DFT (r2SCAN) gives La5MgSn3 (space group P6_3/mcm) a volume per atom of 31.9 A^3/atom.